ωB97X-D3(BJ) predicts that gaseous BaI⁻ (singlet, anion of: barium monoiodide) has a zero point energy (ZPE) of 0.010 eV and an ω_harm of 164 1/cm.